Computed values

CoPt (P4/nmm) by DFT (r2SCAN) -> spectral width of the indefinite-permittivity range 0.00 eV, average imaginary part of the interband relative permittivity (800–2500 nm) 50
hexagonal K3Ru2Br9 (P63/m, hexagonal) by r2SCAN+rVV10 -> theoretical smallest valence-to-conduction band separation at the same k-point 0.58 eV
SrRu2Ga2C (P4/mmm) by DFT (r2SCAN) -> ε′(633 nm) -0.61, Im(ε) at 633 nm 18
monoclinic YMg5Sn6 (C2/m, monoclinic) by DFT (r2SCAN) -> volume per atom 24.7 Å^3/atom
CuSnSbO6 (P42nm) by DFT (r2SCAN) -> Cu 3d electron count per atom (filled states) 8.9, occupied Cu 3d band centre relative to the VBM -3.65 eV, Sn 5s electron count per atom (filled states) 0.6, occupied Sn 5s band centre relative to the VBM -6.78 eV, Sn 5p electron count per atom (filled states) 0.9, occupied Sn 5p band centre relative to the VBM -4.23 eV
Na2ZnSe2 (Ibam) by DFT (r2SCAN) -> average volume of sodium atoms by Bader partitioning 10.2 Å^3, average volume of zinc atoms by Bader partitioning 13.9 Å^3, average volume of selenium atoms by Bader partitioning 41.8 Å^3
tetragonal HoTiGe (P4/nmm, tetragonal) by DFT (r2SCAN) (remark: 4f moments left out) -> logarithmic volume derivative of the magnetic moment 0.37, incompressibility K 95.2 GPa
monoclinic CaRh3Sb2 (C2/m, monoclinic) by DFT (r2SCAN) -> volume per atom 19.4 Å^3/atom
hexagonal Y2TiIr3 (P63/mmc, hexagonal), Ir-193 Moessbauer spectrometry by DFT (r2SCAN) -> iridium isomer shift referenced to metallic iridium 1.28 mm/s
tetragonal Ti2GeO6 (P42/mnm, tetragonal) by r2SCAN shifted to the HSE06 gap -> optical absorption edge at 1 μm⁻¹ (direct transitions only) 3.91 eV, theoretical absorption threshold measured from the band-gap energy 0.93 eV, optical absorption edge at 10 μm⁻¹ (direct transitions only) 4.42 eV, linear absorption coefficient (direct transitions, 589 nm) 0.00 per μm, ideal PCE at 0.5 μm absorber thickness (direct transitions only) 0.4 %
orthorhombic NiTeO3 (Pnma, orthorhombic) by r2SCAN+U -> bulk modulus B 114 GPa
rhombohedral ordered Sr0.75Ca0.25Br2 (R-3m, rhombohedral) by r2SCAN+rVV10 -> electric field gradient Vzz at Sr 3.65 ×10²¹ V/m², EFG asymmetry parameter η at the Sr site 0.03, magnitude of CQ(Sr) 27.0 MHz, max. NQR freq. (Sr) 4.49 MHz, electric field gradient Vzz at Ca 1.13 ×10²¹ V/m², EFG asymmetry parameter η at the Ca site 0.00
BaPtAl2 (R-3m) by DFT (r2SCAN) -> total spin moment (SOC included) 0.60 μB per formula unit
Zr3Cu4P2 (P-62m) by DFT (r2SCAN) -> σ_abs/V for a small spherical nanoparticle in water at λ = 400–700 nm 13 μm²/μm³, σ_abs/V for a small spherical nanoparticle in water at λ = 700–1350 nm 4.5 μm²/μm³
La6AsP2S3 (C2/m) by r2SCAN+rVV10 -> spectral width of the indefinite-permittivity range 0.00 eV, average imaginary part of the interband relative permittivity (800–2500 nm) 0.80
Fe2Pd6Al (Fmmm) by DFT (r2SCAN) -> bulk resistivity times mean free path along the axis where the product is largest 15.1 ×10⁻¹⁶ Ω m², transport spin polarisation 66 %